Simulation summary

Compound & Symmetry & System & Method & Remark & Result \\
\hline
amorphous oxide of Ga and Zn in the atomic ratio 1:2 & - & O atom (bonded to 1 Ga and 2 Zn; 2.81 Å from the defect) at interstitial H (charge -1; as H on metal; nearest metals Zn at 1.7 Å, Zn at 1.7 Å, Zn at 2.6 Å, Ga at 2.6 Å and Zn at 3.4 Å) & HSE06 on r²SCAN geometries & such values missed their lab check; a learned potential made the glass; usually not the lowest form at this charge; the sign means little, as η is near 1 & ¹⁷O quadrupolar coupling constant C_Q -3.50 MHz \\
low-density non-crystalline InGaZnO4 (mass density 5.24 g/cm³) & - & In atom (bonded to 5 O and 1 H; to 5 O without the defect; 1.90 Å from the defect) at interstitial H (charge -1; as H on metal; nearest metals Zn at 1.8 Å, In at 1.9 Å, Zn at 2.7 Å, Ga at 2.7 Å and In at 2.8 Å) & r²SCAN & such values missed their lab check, which had only other elements; a learned potential made the glass; usually not the lowest form at this charge; includes a lasting rearrangement of the glass; the sign means little, as η is near 1 & ¹¹⁵In nuclear quadrupole coupling constant (C_Q) 183 MHz; EFG tensor asymmetry 0.91 \\
a random bcc Mo0.75Nb0.25 alloy & - & - & r²SCAN & - & average Bader charge of Mo -0.18 e; average Bader charge of Nb 0.54 e \\
molybdenite (molybdenum disulphide) & P63/mmc & barium substitutional on molybdenum (Ba_Mo) & r²SCAN+rVV10 & - & Bader charge on Ba for defect charge state q = +1 1.25 e; Bader charge on Ba for defect charge state q = -2 1.12 e \\